First-principles data

When Li4MnVCo2P4 (I-42m) is calculated with PBE, the ρ_calc is 3.724 g/cm3, the nearest-neighbor distance averaged over all atoms is 2.383 Å, the unit-cell parameter a is 5.258 Å, the lattice parameter c is 12.11 Å, the average distance d_avg from Mn to the 4 nearest atoms is 2.260 Å and the average distance d_avg from V to the 4 nearest atoms is 2.318 Å. When the (001) surface of Ta2TiC3 (Immm) (18.8 Å film) is calculated with PBEsol, the density of states within about 0.2 eV of the Fermi energy is 0.332 states/eV per atom. We ran PBE+D3(BJ) on a sheet of SrZrTe6 (Amm2) (1 layer) and found that its E_form is -0.63 eV atom⁻¹. We ran PET-MAD-S 1.6+D3(BJ) (machine-learned potential) on an isolated sheet of S2Se4Sn3 (R3) (N = 2 layers) and found that its cleaving energy is 0.32 J/m^2.